First-principles data

crystal & symmetry & functional & remark & result \\
\hline
Ca2Pt4ZnSn3 & P-4m2, tetragonal & r2SCAN & elastically unstable & elastic constant (C11) 100 GPa; elastic constant (C12) 73.7 GPa; elastic constant (C13) 109 GPa; elastic constant (C33) 151 GPa; elastic constant (C44) 13.0 GPa; elastic constant (C66) -3.4 GPa \\
NaNbS6 & Cc, monoclinic & r2SCAN & - & elastic constant (C46) -3.3 GPa \\